compound & symmetry & theory & remark & bulk over shear modulus & longitudinal sound speed [km/s] & transverse sound speed [km/s] & mean sound speed [km/s] & Debye temperature [K] & minimum lattice thermal conductivity [W/(m K)] \\
\hline
intermetallic YIrCu & #74 & DFT (r2SCAN) & metallic, and in good metals electrons carry most of the heat & 2.81 & 4.49 & 2.21 & 2.48 & 287 & 0.75 \\